DFT results

| Compound | Case | Functional | Remark | Shortest cell length [angstrom] | Intermediate lattice parameter [angstrom] | Largest lattice constant [angstrom] | Formula-unit volume [Å3] | Δr_max from ideal atomic positions [angstrom] |
|---|---|---|---|---|---|---|---|---|
| lanthanum- and tungsten-doped TiO2 anatase (2 La and 1 W in place of titanium in 16 formula units) | most favorable arrangement found, P1 symmetry, no external stress | r2SCAN+rVV10 | not checked against measurements | 3.767 | 3.849 | 10.338 | 37.47 | 0.91 |